GGA-PBEsol gives the (001) surface of PtAs2 (C2/m) (22.1 Å film) a mean distance to the nearest neighbour of 2.513 Å, a distance between the film's outermost nuclei of 20.77 Å and a shortest distance between two atoms of 2.447 Å.
GGA-PBE gives the (100) surface of SrCu2O3 (Pmmn) (8.0 Å film) a mean distance to the nearest neighbour of 1.990 Å, a distance between the film's outermost nuclei of 6.229 Å and a shortest distance between two atoms of 1.869 Å.